Calculated properties

1. BaPdSi3 (space group I4mm): PBEsol mean atomic volume 19.3 A^3/atom